First-principles data

Crystal, Space group, Theory, Spin moment of Gd [μB]
lithium gadolinium tetrafluoride, I41/a, r2SCAN, 6.88